| Formula | Case | Theory | Remark | Result |
|---|---|---|---|---|
| a free-standing (100) film of 6 cation layers cut from polar orthorhombic (Pca21) HfO2 | polar axis c, 1×2 cell, bare | r2SCAN+rVV10 | not checked against measurements | polar displacement ratio u_mid/u_bulk (mid-film component along u_bulk) 86 %; magnitude of the in-plane cation off-centering relative to the anions at the slab center 0.248 angstrom; magnitude of the cation off-centring relative to the anions, perpendicular to the surface, at the centre of the film 0.000 angstrom |
| polar o-phase (Pca21) Hf₀.₅Zr₀.₅O₂ (010) film with 6 layers of metal ions and vacuum on both sides | polar axis c, Hf and Zr in alternate planes, with 2 HF taken up on each face per 27 Å² cell | r2SCAN+rVV10 | not checked against measurements | polar displacement ratio u_mid/u_bulk (mid-film component along u_bulk) 108 %; magnitude of the in-plane cation off-centering relative to the anions at the slab center 0.310 angstrom; magnitude of the cation off-centring relative to the anions, perpendicular to the surface, at the centre of the film 0.000 angstrom |
| a free-standing (111) film of 5 cation layers cut from polar orthorhombic (Pca21) ZrO2 | polar axis c, with 1 × (NH2⁻ added on the positive face and H⁺ added on the negative face) per 46 Å² cell | r2SCAN+rVV10 | not checked against measurements | polar displacement ratio u_mid/u_bulk (mid-film component along u_bulk) 103 %; magnitude of the in-plane cation off-centering relative to the anions at the slab center 0.237 angstrom; polar displacement Δz (cation minus anion) in the central layers of the slab, toward the positive surface 0.181 angstrom |